crystal; symmetry; case; theory; remark; result
Re at the Σ9 (114)[1-10] symmetric tilt grain boundary in bcc Mo; -; substituting for Mo 3.4 Å from the boundary plane, one solute atom per 0.84 nm²; r²SCAN; this method missed its lab check; E_seg relative to a substitutional site in bulk Mo (negative if bound) -0.15 eV
OH* adlayer on Si–Ti-terminated C54-TiSi₂(131) (cell axes a < b < c); -; A = 1.11 nm²; optB88-vdW//rev-vdW-DF2; "not checked against measurements; the surface itself rearranges; at best metastable in rev-vdW-DF2"; "mean energy of formation per adsorbate from H₂O(g) and H₂(g) at 13.6 per nm² -1.03 eV; mean energy of formation per adsorbate from H₂O(g) and H₂(g) at 14.5 per nm² -1.00 eV; mean energy of formation per adsorbate from H₂O(g) and H₂(g) at 15.4 per nm² -0.90 eV"
B-substituted wurtzite GaN (16.7% cation-site substitution); -; (0001) film under +2% biaxial strain, one quasirandom Ga₄₀B₈N₄₈ supercell, lowest of the unconstrained polarization-reversal paths found, 48 f.u. reversed; HSE06 on r2SCAN+rVV10 geometries; not checked against measurements; polarisation switching barrier 97.0 meV per formula unit
the reaction AlH2Cl* → AlH2* + Cl* on Al-terminated γ-TiAl(110); -; -; harmonic transition-state theory on rev-vdW-DF2; "this method missed its lab check on barriers; a bond is so stretched that an adsorbate may be little more than its pieces"; "log10(k1/s⁻¹), forward step, T = 200 °C 7.1; log10(k1/s⁻¹), forward step, T = 300 °C 8.1; log10(k1/s⁻¹), forward step, T = 400 °C 8.8"
Sc/Ta co-substituted Pca2₁ Hf₀.₅Zr₀.₅O₂ (Sc on 12.5% of cation sites, Ta on 12.5% of cation sites); -; zero pressure, one Hf₁₂Zr₁₂Sc₄Ta₄O₆₄ SQS; r2SCAN+rVV10; -; "density 8.116 g/cm^3; effective polar vibrational mode frequency 309 cm^-1"
F_ad on the S-terminated surface of free-standing monolayer MoSSe (Janus 2H); -; -; r2SCAN+rVV10; such values missed their lab check; "(+1/0) CTL above the VBM 0.72 eV; (+1/0) CTL below the CBM 0.95 eV; absolute (+1/0) transition level (vacuum level = 0) -5.16 eV; (0/−1) CTL above the VBM 1.28 eV; (0/−1) CTL below the CBM 0.39 eV; absolute (0/-1) transition level (vacuum level = 0) -4.60 eV"
gas-phase reaction CoMe(CO)4 → Co(CO)4 + Me; -; -; ωB97M(2)//PBE0-D3(BJ); far from the other functionals; bond dissociation energy at 298 K (as an enthalpy) 231.1 kJ mol⁻¹
polar orthorhombic (Pca21) ZrO2 with La on 6.25% of the cation sites and Mo on 3.12% of the cation sites; -; stress-free, one quasi-random Zr29La2MoO64 cell, single domain, axis 1 the long one and 3 along the polarization as counted from fluorite; r2SCAN+rVV10; -; "frozen-ion piezoelectric constant e33 0.65 C/m2; ion-relaxation contribution to e33 -2.90 C/m2; clamped-ion elastic modulus C33 414 GPa"
amorphous Ga2O3; -; Ga atom (bonded to 4 O at 1.80 to 1.85 Å), defect-free, quenched sample 2; r2SCAN with semicore states; "such values missed their lab check; a learned potential made the glass"; ⁷¹Ga quadrupole coupling constant (C_Q) 21.2 MHz
the reactant complex of the gas-phase ligand exchange Ru(dmpd)2 + AlH3 → RuH(dmpd) + AlH2(dmpd); -; "singlet; dmpd: 2,4-dimethylpentadienyl"; PW6B95-D3(BJ)//ωB97X-D3(BJ); not checked against measurements; 298 K enthalpy referenced to the isolated reactants -62.3 kJ mol⁻¹
monoclinic HfO₂; #14; hydrogen in an interstitial position neighboring barium replacing hafnium, charge -1, C1 symmetry, atom: the defect's H, with 1 O, 1 Hf and 1 Ba as neighbours; r²SCAN; -; "H···O distance to the nearest acceptor that the O–H bond points toward 1.9 Å; donor–acceptor distance d(O···O) for the closest acceptor faced by O–H 2.56 Å; ∠O–H···O (nearest acceptor faced by O–H) 123 °"
amorphous InGaZnO4 of low density (5.24 g/cm³); -; "Zn atom (bonded to 5 O; to 4 O without the defect; 2.46 Å from the defect) at interstitial H (charge -1; as a hydroxyl; nearest metals Ga at 2.4 Å, Zn at 2.5 Å, Zn at 2.5 Å, In at 2.6 Å and In at 3.1 Å)"; r²SCAN; "such values missed their lab check; a learned potential made the glass; metals trap two of the electrons, and in HSE06 such forms are almost never as stable as charge +1; includes a lasting rearrangement of the glass"; "QCC C_Q for Zn-67 33.6 MHz; EFG tensor asymmetry 0.18"
gaseous FeCpCl(CO)⁻; -; quartet, anion of: carbonylchloro(cyclopentadienyl)iron; ωB97X-D3(BJ); a ground state's spin is unsure; "Hirshfeld spin population on the Cl atom 0.08; Hirshfeld spin density on the CO ligand -0.22"
gas-phase dissociation ZrF4(NCMe)⁺ (rearranged) → ZrF3(NCMe) + F⁺; -; NCMe: acetonitrile; ωB97M-V//ωB97X-D3(BJ); not checked against measurements; ΔE_diss(0 K) 13.14 eV
InN; #186; 90° Shockley partial on (0001), Burgers vector 1/3⟨1-100⟩, line along ⟨11-20⟩, glide plane (0001), core structure: glide set, with the double-period reconstruction, dipole array with cores 17 Å apart; r²SCAN; "the same calculation in HSE06 missed its lab check; the cell has little or no gap, so it may not be converged; bands overlap or are partly filled"; "HOMO position above bulk Ev, both cores considered, bulk bandgap 0.08 eV 0.89 eV; lowest unoccupied level relative to the bulk VBM (over both cores, bulk band gap 0.08 eV) 0.88 eV"
one Ag atom on a perfect, vacancy-free 1T-HfS₂ ML sheet (freestanding); -; -; rev-vdW-DF2 on r2SCAN+rVV10 geometries; "not checked against measurements; may not be converged"; permeation barrier across the sheet, referenced to the landing site 3.07 eV
charge-compensated Mg-doped tetragonal HfO₂ (P42/nmc) with Mg on 3.12% of cation sites and vacancies on 1.56% of O sites; -; εxx = εyy = -2% referred to the polar phase's (001) plane, this phase's own lowest-energy orientation, one SQS realization, Hf₃₁MgO₆₃; r2SCAN+rVV10; the cell is held, and may deform if free; "average dynamical charge of Mg, Born (transverse) 2.25 e; average dynamical charge of Hf, Born (transverse) 5.22 e; average dynamical charge of O, Born (transverse) -2.60 e"
non-crystalline In–Ga–Zn oxide with [In]:[Ga]:[Zn] = 2:1:1; -; "O atom (bonded to 1 In and 2 Ga; 3.40 Å from the defect) at interstitial H (charge -1; as a hydroxyl; nearest metals Zn at 2.5 Å, Zn at 2.6 Å, In at 2.6 Å, In at 2.8 Å and Ga at 2.8 Å)"; r²SCAN; "not checked against measurements; a learned potential made the glass; metals trap two of the electrons, and in HSE06 such forms are almost never as stable as charge +1; includes a lasting rearrangement of the glass; without the cell's charged background, about 0.2 eV higher per unit of positive charge; with the core hole its sign may differ"; "initial-state chemical shift of the O 1s binding energy from its mean in the defect-free film 0.32 eV; initial-state oxygen 1s core-electron binding energy minus that of the same atom without the defect 0.15 eV"
8-formula-unit BaTiO₃ perovskite supercell with 1 Ga substituted for Ti and 1 F for O; -; stress-free monoclinic Cm phase, most stable ordering found, pseudocubic frame with a ≤ b ≤ c; LDA; "the same calculation in r2SCAN+rVV10 missed its lab check; the cell is polar, so this may be a frozen ferroelectric's response"; "frequency of the soft mode polarized along a 56 cm^-1; wavenumber of the soft transverse optical phonon polarised along b 56 cm^-1; soft phonon frequency for polarization along c 161 cm^-1; proportion of the ionic dielectric response along a arising from the soft phonon 0.57; soft-mode share of the b-axis lattice permittivity 0.57; soft-mode share of the c-axis lattice permittivity 0.19"
AlMe2Cl adsorbed on a free monolayer of MoS2, with one top S in 16 missing; -; undissociated, 0.72 molecules/nm²; rev-vdW-DF2//r2SCAN+rVV10; not checked against measurements; adsorption energy relative to half a free dimethylaluminum chloride molecule, [AlMe2Cl]2 -0.01 eV
amorphous In-Ga-Zn oxide (In:Ga:Zn = 4:1:1); -; "O atom (bonded to 3 In; 3.88 Å from the defect) at an O vacancy holding two H (charge +2; as one H on metal and a hydroxyl; the missing O was bonded to 2 In, 1 Ga and 1 Zn; nearest metals In at 1.6 Å, Ga at 2.4 Å, In at 2.5 Å, Zn at 2.8 Å and In at 3.7 Å)"; LAK on r2SCAN geometries; "such values missed their lab check; a learned potential made the glass"; C_Q(¹⁷O) 3.70 MHz
the reaction C2H4* → 2 CH2* on Co/Si-terminated CoSi(100); -; -; harmonic transition-state theory on RPBE//rev-vdW-DF2; -; "log10(k1/s⁻¹), forward step, T = 200 °C 0.5; log10(k1/s⁻¹), forward step, T = 300 °C 2.6; log10(k1/s⁻¹), forward step, T = 400 °C 4.1; log10 kb (s⁻¹ per site, unit coverages) at 300 °C 8.5; common logarithm of the reaction probability per molecule striking the surface from the gas at 300 °C -8.2"
the transition state of the gas-phase silylation MoOCl3 + SiHCl3 → MoO(SiCl3)Cl2 + HCl; -; doublet path; ωB97X-D3(BJ); -; "Mo-Cl distance (breaking bond) 2.46 Å; Mayer bond order for the Mo-Cl bond being cleaved 0.65; H-Si distance (breaking bond) 1.95 Å; Mayer bond order for the H-Si bond being cleaved 0.17; Mo-Si distance (forming bond) 2.68 Å; forming-bond Mo-Si Mayer BO 0.70"
α-quartz SiO2; P3221; Ge on Si's site next to interstitial H, charge -1, C1 symmetry; PBEsol at r2SCAN's lattice; the structure may be metastable in r2SCAN; "H–O bond length at the defect 1.007 Å; H···A distance (A = nearest acceptor faced by the defect H, here O) 1.571 Å"
substitutional N on the O site in amorphous In-Ga-O (In:Ga = 2:1); -; on O site, pre-defect bond distances to Ga/In/In = 1.81/2.14/2.28 Å; r²SCAN; "a learned potential made the glass; not checked against measurements, and a related check on crystals missed; the RPA puts such levels lower in energy; one site in one model"; (+1/−1) CTL below the CBM 0.49 eV
an extra Na atom in amorphous SiO2 with one OH group to six Si; -; charge +1, mean over cells; r2SCAN+rVV10 on r2SCAN geometries; "not checked against measurements; the glass is a bond-switching model"; barrier to diffuse 10 Å from its lowest-energy site 0.62 eV
Co replacing Cu at the (211) twin in θ CuAl₂; -; solute coverage of one atom per 0.74 nm²; RPBE; not checked against measurements; E_seg at the most stable segregation site, relative to a substitutional site in bulk CuAl₂ (negative if bound) -0.28 eV
an isolated pair of neutral Ag and Cd atoms; -; lowest electronic state found, head-on collision, by centre-of-mass energy; scalar-relativistic ωB97M-V; not checked against measurements; "minimum interatomic separation R_min in a collision at 1000 eV 0.709 Å; minimum interatomic separation R_min in a collision at 3000 eV 0.512 Å"
interstitial F at the B20 CoSi(001)/N-terminated TiN(111) interface; -; 1 solute per 1.15 nm², 6:15 surface unit cell match, twist angle 0°, TiN strain 1.5% and -2.4%; GGA-PBEsol; "the same calculation in r2SCAN missed its lab check; an idealized interface, with no sites tried inside the TiN; the interface was relaxed in a higher electronic state"; Rice-Wang strengthening energy per solute atom (positive = strengthening, negative = embrittling), solute remaining on the TiN surface -3.88 eV
the gas-phase ligand exchange MoO2Br2 + Al(C2H5)3 → MoO2(C2H5)Br + Al(C2H5)2Br; -; -; ωB97X-D3(BJ); -; "Mo–C internuclear separation for the new bond in the first-listed product 2.09 Å; BO_Mayer(Mo–C) of the new bond in product 1 1.03; Hirshfeld charge of Mo in the first product 0.85 e; Al-Br distance (new bond, second product) 2.27 Å; Mayer's bond order for the new aluminum-bromine bond in the second-listed product 1.12; partial atomic charge of aluminum in the second product (Hirshfeld method) 0.54 e"
ion-pair production in the gas phase (e + SiH₂(NH₂) → SiH₂⁺ + NH₂⁻ + e); -; -; B2GP-PLYP-D3(BJ)//ωB97X-D3(BJ); not checked against measurements; thermochemical threshold at 0 K 11.75 eV
CCHNC on Ni(111); -; -; RPBE//rev-vdW-DF2; the same calculation in rev-vdW-DF2 missed its lab check; ΔE_form with CH₄, NH₃ and H₂ gases as the energy reference 5.96 eV